Calculated properties

Task: estimate the PBE result for Na2TeCl3Br3 in R3m.
Answer: enthalpy of formation -1.10 eV/atom

Q: What does MACE-MPA-0 (machine-learned potential) give for rock-salt gallium(III) arsenide?
A: The enthalpy of formation is -0.06 eV/atom.
When GaAs (F-43m) is measured, the formation enthalpy is -17 kcal/mol (298 K).

Q: What does PET-OMat-S (machine-learned potential) give for Mg2ZrVS6 in R3?
A: The enthalpy of formation is -1.19 eV/atom.

Q: What does SevenNet-0 (machine-learned potential) give for Pd3Au2NiSn2 in Pmm2?
A: The enthalpy of formation is -0.28 eV/atom.

Task: estimate the PET-OMAD-S (machine-learned potential) result for ordered MgSn0.5Si0.5N2 in I-4.
Answer: enthalpy of formation -0.84 eV/atom

Q: What does PET-OMAD-S+D3(BJ) (machine-learned potential) give for ordered CaCl1.5Br0.5 in P-6m2?
A: The enthalpy of formation is -2.28 eV/atom.

Q: What does MACE-MPA-0 (machine-learned potential) give for ordered Sr0.5Ca0.5RuO3 in P4/mmm?
A: The enthalpy of formation is -1.85 eV/atom.

Q: What does r2SCAN give for Sc7YN8 in C2/m (remark: doubtful: it includes the strain energy of another functional's geometry)?
A: The enthalpy of formation is -2.14 eV/atom.